| crystal | symmetry | case | functional | remark | total magnetic moment per atom [μ_B/atom] |
|---|---|---|---|---|---|
| RhCo | P-6m2, no. 187 | (11-20) face, 4.0 Å thick layer | GGA-PBE | - | 1.46 |
| MnCrAl2O4Cl4 | Fmm2, no. 42 | free-standing 2D crystal, 1 ML | vdW-DF-cx | - | 0.58 |
| Co2PtPd | Pmmm | - | GGA-PBE | - | 1.13 |
| Ti2AgZn | P4/mmm | (110) surface, 4.0 Å film | GGA-PBEsol | - | 0.54 |
| CoPd2Ni | Pmmm, no. 47 | (110) face, 4.3 Å thick layer | r²SCAN | - | 0.87 |
| L12 Fe3Ga | - | (111) face, 8.3 Å thick layer | WC | - | 1.72 |
| Fe2PBr | P4mm | sheet, 1 layer | LDA | - | 1.32 |
| manganese phosphide | - | (100)-oriented film, around 8 angstroms thick, outermost phosphorus swapped out for arsenic | LDA | doubtful | 0.07 |
| VAg3 | Pm-3m, no. 221 | (111) face, 9.5 Å thick layer | LDA | - | 0.86 |
| B2 NiMn | Pm-3m | - | LAK | - | 2.40 |
| Rb2OsBr6 | Fm-3m, no. 225 | - | r²SCAN | - | 0.22 |
| WMoGe2Si2 | - | (100)-oriented film, approximately 8 Å thick, indexed in the ordered unit cell, with V on the outermost Ge sites | LDA | - | 0.13 |
| CrAsSe4 | P2/m | - | rev-vdW-DF2 | - | 0.30 |
| HfVSe4 | P2/m, no. 10 | free-standing 2D crystal, 2 ML | LDA | - | 0.18 |
| CoAgAl2 | P4/mmm, no. 123 | (110) face, 8.1 Å thick layer | GGA-PBEsol | - | 0.01 |
| RuCo5 | C2/m, no. 12 | (100) face, 6.1 Å thick layer | GGA-PBEsol | - | 1.45 |
| TiVO4 | Cmmm | (100) surface, 6.5 Å film | PW91 | - | 0.17 |
| FeCo2 | P-3m1, no. 164 | - | GGA-PBEsol | - | 1.98 |
| MnFeGe4 | I422, no. 97 | (100) face, 8.8 Å thick layer | GGA-PBEsol | - | 0.47 |
| Ag2Cr3SeS5Te | P3 | - | r²SCAN | - | 0.17 |
| MnRh | - | (110)-oriented film, around 8 angstroms thick, outermost manganese swapped out for rhenium | GGA-PBE | - | 0.69 |
| BaMn2P2 | I4/mmm | (101) surface, 7.3 Å film | GGA-PBE | - | 0.88 |
| Fe4B3 | C2/c, no. 15 | (001) face, 7.5 Å thick layer | r²SCAN | - | 1.24 |
| CoPdNi | - | (11-20) film, about 8 Å thick, with Fe for the outermost Pd | GGA-PBEsol | - | 1.26 |
| CrPtTe4 | P-3m1 | (10-10) surface, 13.7 Å film | GGA-PBE | - | 0.44 |
| Na2MnCl4 | Pbam, no. 55 | - | HSE06 | - | 0.71 |
| PtNi2 | - | (001)-oriented film, ≈12-Å-thick layer, film plane {110} in the underlying cubic frame, outermost Ni exchanged for Pd | LDA | - | 0.42 |
| MoVS3Te | Pm | sheet, 1 layer | r²SCAN | - | 0.16 |
| NiP2SnSe6 | C2, no. 5 | free-standing 2D crystal, 1 ML | GGA-PBEsol | - | 0.20 |
| Cu3Au-type MnNi3 | - | (111) face, 8.1 Å thick layer | GGA-PBE | - | 1.30 |
| SrCaZrRuO6 | I-4, no. 82 | - | GGA-PBE | - | 0.20 |
| Co3Al2Fe | P-3m1, no. 164 | - | GGA-PBE | - | 0.83 |